Calculated properties

r2SCAN+rVV10 run on tetragonal BiIO(001) surface finished: semilocal electron affinity = 4.54 eV, semilocal ionisation energy = 6.54 eV
r2SCAN+rVV10 run on beta-Ag₂MoO₄(100) surface finished: semilocal electron affinity = 3.83 eV, semilocal ionisation energy = 6.18 eV
r2SCAN+rVV10 run on low-temperature GeS₂(111) surface (Fdd2) finished: semilocal electron affinity = 3.88 eV, semilocal ionisation energy = 6.60 eV
r2SCAN+rVV10 run on Br₆NbO₄Pr₃(10-10) surface (P6₃/m) (remark: 4f levels left out) finished: semilocal electron affinity = 5.23 eV, semilocal ionisation energy = 7.98 eV
r2SCAN meta-GGA run on In₆O₁₂W(0001) surface (R-3) finished: semilocal electron affinity = 4.59 eV, semilocal ionisation energy = 7.30 eV
r2SCAN+rVV10 run on ordered CdTe₀.₂₅Se₀.₅S₀.₂₅(110) surface (I-42m) finished: semilocal electron affinity = 4.72 eV, semilocal ionisation energy = 5.86 eV
r2SCAN+rVV10 run on As₂Ge₃Te₆(0001) surface (R-3m) finished: semilocal electron affinity = 4.29 eV, semilocal ionisation energy = 4.37 eV
r2SCAN meta-GGA run on ordered Sc₀.₂₅Al₀.₇₅N(10-1) surface (Cm) (remark: from the mean of two faces 1.8 eV apart) finished: semilocal electron affinity = 1.19 eV, semilocal ionisation energy = 5.45 eV
r2SCAN meta-GGA run on CaSc2O4 (Pnma), (001) surface finished: semilocal electron affinity = 2.09 eV, semilocal ionisation energy = 6.12 eV
r2SCAN+rVV10 run on PbSnTe₂(10-14) surface (R-3m) (remark: about 0.5 eV less on a face of like energy) finished: semilocal electron affinity = 3.85 eV, semilocal ionisation energy = 4.37 eV
r2SCAN+rVV10 run on ordered Mg₀.₂₅Cd₀.₂₅Zn₀.₅S(110) surface (I-42m) (remark: from the mean of two faces 0.5 eV apart) finished: semilocal electron affinity = 3.85 eV, semilocal ionisation energy = 6.45 eV
r2SCAN+rVV10 run on tetragonal SiS2 (I-42d), (110) surface (remark: about 0.6 eV less on a face of like energy) finished: semilocal electron affinity = 4.21 eV, semilocal ionisation energy = 7.53 eV
r2SCAN+rVV10 run on Cu₂GeSe₄Sr(010) surface (Ama2) (remark: from the mean of two faces 1.4 eV apart; about 0.5 eV more on a face of like energy) finished: semilocal electron affinity = 3.50 eV, semilocal ionisation energy = 4.41 eV
r2SCAN+rVV10 run on AgBiCs₂F₆(100) surface (Fm-3m) (remark: about 1.3 eV more on a face of like energy) finished: semilocal electron affinity = 1.19 eV, semilocal ionisation energy = 4.32 eV
r2SCAN meta-GGA run on ordered Ta₀.₅Nb₀.₅ON(110) surface (C2/m) finished: semilocal electron affinity = 4.63 eV, semilocal ionisation energy = 6.96 eV
r2SCAN meta-GGA run on dolomite-type SrSn(BO3)2 (R-3), (10-14) surface (remark: about 0.8 eV more on a face of like energy) finished: semilocal electron affinity = 2.36 eV, semilocal ionisation energy = 7.00 eV